We ran DFT (LDA) on CdTl2Cl2 [I4/mmm] and found that its mean clamped-ion dielectric constant is 5.070 and its directionally averaged long-wavelength refractive index is 2.252.
When Ba4SrN2S2 [C2/m] is calculated with r2SCAN+SOC, the directionally averaged hole effective mass (harmonic mean) is 1.647 m₀ and the E_mix (ref. Sr5N2S2 and Ba5N2S2, both C2/m) is 11.96 meV per atom.
We ran DFT-r2SCAN on Sr2CuI6 [C2/m] and found that its near-Fermi-level density of states (DOS, window half-width ≈ 0.2 eV) is 0.351 states/eV per atom, its spin polarisation in the vicinity of the Fermi level is -56.57 % and its max. atomic spin moment ms is 0.361 Bohr magnetons.
We ran PET-OMat-S (machine-learned potential) on TiNbGaAl [Pmmm] and found that its lowest optical-branch frequency at the BZ center (negative for an imaginary mode) is 158.8 cm-1.